Computed values

When cubic gadolinium nickel gallium silicide Gd$_4$NiGa$_6$Si$_6$ (Im$\bar{3}$m) is calculated with PBE+U, the max. atomic spin moment m$_s$ is 6.910 μ_B. We ran DFT (PBE) on trigonal GeSi$_5$C$_6$ (P31m) and found that its average volume per atom is 10.8 Å³/atom. We ran SCAN on monoclinic niobium tungsten oxide Nb$_3$WO$_8$ (P2/m) (+2% biaxial strain in the (001) plane) and found that its density of electronic states g(E) within roughly 0.4 eV on either side of the Fermi level is 0.441 states/eV per atom. When Ga2B3P5 (Imm2) (+2.4% uniaxial strain along [001], other dimensions held) is calculated with DFT (PBEsol) (remark: doubtful: the gap is so narrow that the bands may be inverted), the direction-averaged hole mass m$_h$ (harmonic mean) is 0.301 mₑ. When orthorhombic Ni-Au-Ag compound Ni$_2$AuAg (Pmm2) (-3% uniaxial strain along [100]) is calculated with EAM (force field), the average volume per atom is 14.3 Å³/atom. We ran DFT (PBEsol) on rhombohedral magnesium zinc tin oxide MgZnSn$_2$O$_6$ (R3) (at 4 GPa) (remark: without LO-TO splitting) and found that its top zone-centre optical mode is 631 cm^-1. When MgInAlO4 (Imma) (+1% uniaxial strain along [001]) is calculated with BLYP, the E(ε) − E(0) is 0.499 meV atom⁻¹ and the uniaxial stress σ (positive in tension) is 1.346 GPa. We ran DFT (PBE) on monoclinic Ge$_2$As$_2$STe$_4$ (Cm) and found that its ΔH$_f$ is -0.02 eV per atom.